{"formula": "indium gallium telluride InGaTe", "case": "(11-20)-oriented slab, around 8 angstroms thick, outermost indium swapped out for yttrium", "xc": "r²SCAN", "E_vac − E_F [eV]": 4.11}
{"formula": "(100)-oriented orthorhombic Sr-Zn-Ga compound SrZnGa surface", "sg": "Imm2", "case": "thickness t = 4.6 Å", "xc": "GGA-PBEsol", "E_vac − E_F [eV]": 3.03}